Computed values

Within a collision-limit estimate on ωB97M(2)//PBE0-D3(BJ), the gas-phase reaction RuCpI(CO)2 → RuCpI(CO) + CO (remark: not checked against measurements) is found to have a log₁₀ of the upper-bound high-pressure-limit rate coefficient in s⁻¹ at 200 °C of -0.6, a log₁₀ of the upper-bound high-pressure-limit rate coefficient in s⁻¹ at 300 °C of 2.7 and a log₁₀ of the upper-bound high-pressure-limit rate coefficient in s⁻¹ at 400 °C of 5.0.

the gas-phase reaction NiI → Ni + I was studied in a collision-limit estimate on PBE0-D3(BJ) (remark: not checked against measurements; spin-orbit coupling is treated only roughly; a ground state's spin is unsure), where its log₁₀ of the upper-bound high-pressure-limit rate coefficient in s⁻¹ at 200 °C equals -15.1, its log₁₀ of the upper-bound high-pressure-limit rate coefficient in s⁻¹ at 300 °C equals -9.9 and its log₁₀ of the upper-bound high-pressure-limit rate coefficient in s⁻¹ at 400 °C equals -6.3.